Simulation summary

crystal; space group; theory; result
Zr6O2N; Pnnm, orthorhombic; r²SCAN; "states at the Fermi level per eV per atom of its element (Zr 4d) 0.62; states at the Fermi level per eV per atom of its element (O 2p) 0.056; states at the Fermi level per eV per atom of its element (N 2p) 0.081"
RbBe2InF8; C2/m; r²SCAN; computed least direct gap 6.06 eV